Computed values

Formula  Symmetry  Case  Method  Remark  Result
Mg2GeSi2O8  C2/m  -  DFT-PBEsol  -  formation energy from the elements -2.6 eV atom⁻¹
Ag2In  Pnma  (010) surface, 4.2 Å film  MS1  doubtful  D(E) averaged from about 0.2 eV below to about 0.2 eV above EF 0.276 states/eV per atom
Sr₂Pd₄GeBi₃  P4̄m2  neutral Pd antisite on the Bi site (5-fold site), 30-atom cell, chemical potentials of the pure elements  DFT-r2SCAN  -  formation energy 1.6 eV
Mg₂Ta₂Ir₃  R3̄m  Ru incorporated on the Ir sublattice (11-fold site), 1 of 12 replaced  DFT-PBEsol  -  substitution energy 0.7 eV
Co₉PdB₄P₂  P1  short dopant–dopant distance  SOGGA  doubtful: it includes the strain energy of another functional's geometry  pair interaction energy (negative = attractive) -0.647 eV
Sr₄Ru₂CoNiSi₄  I4̄2m  -  WC  doubtful: it includes the strain energy of another functional's geometry  formation energy from the elements -0.5 eV atom⁻¹
Sc₂Pd₃Sn₂  R3m  -  DFT-PBEsol  -  formation energy from the elements -0.9 eV atom⁻¹
Zr₂NbSi₂  P4/mbm  W incorporated on the Nb sublattice, 1 of 6 replaced  PBEsol+DMFT  -  largest screened d-shell local moment in the paramagnetic phase 0.101 μB; largest unscreened (instantaneous) d-shell local moment 1.745 μB
Mn₃Fe₂Co₂  R3̄m  (0001) surface plane, slab thickness = 13.9 Å  DFT-PBEsol  -  mean nearest-neighbour distance 2.385 Å; film thickness (nucleus to nucleus) 11.74 Å; min. internuclear distance 2.358 Å
Th₂NBiO  I4̄m2  -  DFT-PBEsol  -  hole effective mass (harmonic mean over directions) 0.245 m_e; Hill shear modulus 47.86 GPa; Hill-averaged Young's modulus 124.0 GPa; elastic stiffness constant C11 212.5 GPa; elastic stiffness constant C12 52.85 GPa
half-Heusler NiMnSb  F-43m  (110) surface, 6.2 Å film  DFT-PBEsol  -  workfunction 4.5 eV
Zr₅In₃  Cmmm  Mg incorporated on the In sublattice (next to 4 In and 8 Zr), 16.7% Mg doping  DFT (LDA)  -  D(E) averaged from about 0.4 eV below to about 0.4 eV above EF 0.962 states/eV per atom
CuAg₄Al₄  I4/mmm  -  EAM (force field)  -  K0 117 GPa
U₂N₂Te  I4/mmm  (101) surface plane, slab thickness = 7.3 Å  DFT (LDA)  -  workfunction 2.4 eV
Zr₆PdIn  Pm3̄  neutral vacant Pd site, 32-atom cell, chemical potentials of the pure elements  MACE-MPA-0 (machine-learned potential)  -  formation energy 3.5 eV
ε-indium(II) selenide  P6̄m2  Ag incorporated on the Se sublattice (site 1 of 2), 1 of 16 replaced  r2SCAN+rVV10  doubtful: the moment doesn't fit the electron count, so bands are partly filled on this k-mesh  net μ_spin per cell 0.778 μB; maximum spin magnetic moment on a single atom 0.064 μB